DFT results

When the hafnium telluride HfTe (#62) is calculated with r²SCAN, the computed band gap is 0.00 eV. When Ba3Ti3O6(BO3)2 (P-62m) is calculated with r²SCAN shifted to the HSE06 gap, the onset of direct absorption at 1 per μm is 4.18 eV, the computed onset above band gap is 0.45 eV, the onset of direct absorption at 10 per μm is 4.72 eV, the direct absorption at 589 nm is 0.00 per μm and the efficiency of an ideal solar cell 0.5 μm thick by direct absorption is 0.0 %. We ran r²SCAN on the titanium platinum oxide Ti3PtO (#140) and found that its interband ε2 (0.5 eV) is 62, its interband ε2 (0.75 eV) is 43, its interband ε2 (1 eV) is 34, its interband ε2 (1.25 eV) is 36, its interband ε2 (1.5 eV) is 29 and its interband ε2 (2 eV) is 16. We ran r²SCAN on the potassium barium beryllium hydride K2BaBe2H8 (#166) and found that its energy above hull is 13 meV/atom, its cohesive energy is 2.74 eV/atom and its density is 2.32 g/cm³. We ran r²SCAN+U on the barium titanium tantalum oxide Ba5Ti4TaO15 (#65) and found that its magnetisation is 0.036 T and its spin polarisation at Fermi level is 92 %. We ran r²SCAN+rVV10 on C14H9BrN2 (P21) and found that its electron effective mass is 14.00 m_e. We ran r²SCAN on the zinc indium vanadium oxide Zn2InVO6 (#15) and found that its electron effective mass is 1.60 m_e. We ran r²SCAN with spin–orbit coupling on C20H22N2O10 (#2) and found that its valence spin splitting is 0.00 meV, its valence spin splitting coefficient α is 0.00 eV Å, its conduction spin splitting is 0.00 meV and its conduction spin splitting coefficient α is 0.00 eV Å.